According to MS-B86bl, CoPd₅ (P6̄2m) ((101̄0) plane strained biaxially by +2.25%) has a calculated band gap of 0.00 eV.
At the DSH level, HfO2 (Pca21) (at 2.5 GPa) shows a calculated band gap of 6.96 eV. Experiment gives HfO2 (phase not stated) at ambient pressure a band gap of 5.55 eV.
According to GGA-PBEsol, ZnGa₂SeS₃ (Cm) has a calculated band gap of 1.57 eV.
According to r²SCAN+D3(BJ)-ATM, TaV₂MoP₄ (Pmm2) has a calculated band gap of 0.00 eV.